Experiment gives unstrained InP (zinc blende, F-43m) a band gap of 1.34 eV (300 K). AM05 predicts that zinc-blende indium monophosphide ((001) in-plane biaxial strain of +1.5%) has a calculated direct gap Eg,dir of 0.473 eV.

PBE0 gives AlBNAs in R3m ((101̄0) in-plane biaxial strain of +1.6%) a calculated direct gap Eg,dir of 1.893 eV.

PBE0 gives In₂AlSb₃ in P3m1 a calculated direct gap Eg,dir of 1.408 eV.

DFT-HSE06 predicts that HfGeN₂ in R3m has a calculated direct gap Eg,dir of 2.194 eV.